DFT results

Formula	Symmetry	Method	Remark	Mixing enthalpy with respect to R3̄m Sn₂S₃Se and R3̄m Sn₂S₃Te [meV atom⁻¹]
rhombohedral Sn₄S₆TeSe	R3m	B3LYP	doubtful: it includes the strain energy of another functional's geometry	4.168